First-principles data

Formula; Case; Functional; Remark; Shift in adsorption energy vs. the clean surface (positive if weaker) [eV]
chd adsorbed on Ru(0001) precovered with 2.9 tmm per nm²; 1.02 nm² cell, chd: 1,3-cyclohexadiene, tmm: trimethylenemethane; RPBE//rev-vdW-DF2; "the same calculation in rev-vdW-DF2 missed its lab check on clean surfaces; it binds differently on the clean surface"; 0.93